According to DFT-HSE06, TlSbB₂O₆ (Cc) has a calculated band gap Eg of 4.56 eV.

According to DFT-HSE06, CeMn₂SnO₆ (R3) has a calculated band gap Eg of 2.47 eV.

At the DFT-HSE06 level, BaCaMgSbP (Cmc2₁) shows a calculated band gap Eg of 1.30 eV.

At the DFT-HSE06 level, Tl2NiInF6 (Fm-3m) shows a calculated band gap Eg of 0.98 eV.